Q: What does WC give for cubic V-Cr compound V3Cr in Fm-3m (remark: doubtful: it includes the strain energy of another functional's geometry)?
A: The ΔH_mix from the Im-3m end members V and Cr is -31.64 meV/atom.